| Compound | Space group | Method | Result |
|---|---|---|---|
| erbium rhenium carbide Er2ReC2 | Pnma, No. 62 | r2SCAN | elastic constant (C11) 265 GPa; elastic constant (C12) 57.9 GPa; elastic constant (C13) 85.8 GPa; elastic constant (C22) 307 GPa; elastic constant (C23) 67.5 GPa; elastic constant (C33) 244 GPa |
| VSrHTeO6 | P21/c, No. 14 | HSE06 | calculated band gap 4.67 eV |
| HgIn8 intermetallic | I4/mmm, No. 139 | r2SCAN | mean Bader charge (Hg) -0.44 e; mean Bader charge (In) 0.05 e |
| La6RuAg2 intermetallic | P21/c, No. 14 | r2SCAN | net moment 0.08 μB/atom |
| Ta2V3Mn intermetallic | R-3m, No. 166 | r2SCAN | quadrupole coupling size (V) 0.993 MHz; highest NQR line (V) 0.212 MHz; field gradient Vzz (Mn) -1.26 ×10²¹ V/m²; field gradient's asymmetry (Mn) 0.00; quadrupole coupling size (Mn) 10.1 MHz; highest NQR line (Mn) 3.02 MHz |
| GaNaTeSe | Cc, No. 9 | r2SCAN+rVV10 | hole mass (normal to the ab plane) 0.36 m_e; hole mass (along b) 0.82 m_e; hole mass (along a) 1.2 m_e |
| NH4NaLi2(SO4)2 | C2 | r2SCAN | elastic constant (C44) 18.5 GPa; elastic constant (C55) 16.5 GPa; elastic constant (C66) 21.2 GPa; elastic constant (C15) 2.2 GPa; elastic constant (C25) -2.7 GPa; elastic constant (C35) 0.5 GPa |
| SnIrS | P21/c | r2SCAN | bulk over shear modulus 1.79; longitudinal sound speed 4.74 km/s; transverse sound speed 2.69 km/s; mean sound speed 2.99 km/s; Debye temperature 333 K; minimum lattice thermal conductivity 0.79 W/(m K) |
| K2LiV5O14·5H2O | P-1 | r2SCAN | electrons per atom (filled shells, H 1s) 0.3; band centre from the valence band top (filled shells, H 1s) -6.22 eV |
| ordered AgI0.8Cl0.2 | R3m, No. 160 | r2SCAN+rVV10 | volume 32.8 Å³/atom |
| Rb2XeF8 | Imm2, No. 44 | r2SCAN | mean Bader charge (Rb) 0.93 e; mean Bader charge (Xe) 3.19 e; mean Bader charge (F) -0.63 e |
| MoH2Br8 | C2/m | r2SCAN+rVV10 | electron mass (at 9° from a) 0.86 m_e; electron mass (along b) 1.2 m_e; electron mass (at 9° from the normal to the ab plane) 2.6 m_e |
| Ga2CuSe3Cl | Cm, No. 8 | r2SCAN + spin-orbit coupling | valence spin splitting 0.00 meV; conduction spin splitting 0.00 meV; conduction spin splitting coefficient α 0.18 eV Å |
| Sc5Zn3 intermetallic | P4/mmm, No. 123 | r2SCAN | largest spin moment within a sphere 0.36 μB |
| Pd3Pt3In2 | Pmmm | r2SCAN | field gradient Vzz (In) -1.08 ×10²¹ V/m²; field gradient's asymmetry (In) 0.95; quadrupole coupling size (In) 20.1 MHz; highest NQR line (In) 3.09 MHz |
| CaMg3In2 | C2/m | r2SCAN | mean Bader charge (Ca) 1.34 e; mean Bader charge (Mg) 1.20 e; mean Bader charge (In) -2.47 e |